Calculated properties

- gas-phase dissociation ZnEt(OMe)⁺ → ZnEt + OCH3⁺ (rearranged): ωB97M-V//ωB97X-D3(BJ) (remark: not checked against measurements) dissociation energy at 0 K 1.83 eV
- gas-phase dissociation NiH(dmap)⁻ → Ni(dmap) + H⁻, dmap: 1-dimethylamino-2-propoxo: ωB97M-V//ωB97X-D3(BJ) (remark: not checked against measurements) dissociation energy at 0 K 2.92 eV